Computed values

Ga7NSb6 [I-4m2] by DFT-HSE06 (remark: doubtful: it includes the strain energy of another functional's geometry) → ΔE<sub>f</sub> -0.06 eV/atom